Simulation summary

CdGa₂In₇N₉O (#26)
functional: r2SCAN
net magnetic moment: 0.00 μB per atom

Fe₂GeMnN (#140)
functional: r2SCAN
net magnetic moment: 0.40 μB per atom

PtAg2H2 (Cmcm)
functional: r2SCAN+D4
net magnetic moment: 0.00 μB per atom

HMoO₂ (#87)
functional: r2SCAN+U
net magnetic moment: 0.00 μB per atom

MgAuAl (P4/nmm)
functional: r2SCAN
net magnetic moment: 0.00 μB per atom

ZnPt3O4 (P2/m)
functional: r2SCAN
net magnetic moment: 0.00 μB per atom

WMoSe3S (Pmn21)
functional: r2SCAN+rVV10
net magnetic moment: 0.00 μB per atom

K3Ba2Bi5O15 (R-3m)
functional: r2SCAN+rVV10
net magnetic moment: 0.00 μB per atom

Ca2Y6SbSe7 (R-3m)
functional: r2SCAN
net magnetic moment: 0.00 μB per atom

OsAsS (Pbca)
functional: r2SCAN+rVV10
net magnetic moment: 0.00 μB per atom

Cs2InSnF6 (Fm-3m)
functional: PBEsol
net magnetic moment: 0.00 μB per atom

AlCdCsP₂ (#66)
functional: r2SCANh
net magnetic moment: 0.00 μB per atom

Cs₂Ge₃Hf₃O₁₆RbSb (#8)
functional: r2SCANh
net magnetic moment: 0.00 μB per atom

AgIn₂LiS₄ (#82)
functional: r2SCAN+rVV10
net magnetic moment: 0.00 μB per atom

AsBr₂CdGeInSe (#156)
functional: r2SCANh
net magnetic moment: 0.00 μB per atom

AlMgO₆ScTi (#146)
functional: r2SCAN
net magnetic moment: 0.00 μB per atom